Crystal  Space group  Case  Method  Result
MnCo  Pm3̄m  +3.6% biaxial strain in the (110) plane  MEAM (force field)  lowest optical-branch frequency at the BZ center (negative for an imaginary mode) 182.6 cm⁻¹
Ag₅BrI₄  I4/mmm  -  DFT-r2SCAN  lowest optical-branch frequency at the BZ center (negative for an imaginary mode) 16.74 cm⁻¹; one-third of the trace of the high-frequency dielectric tensor 6.200; directionally averaged long-wavelength refractive index 2.490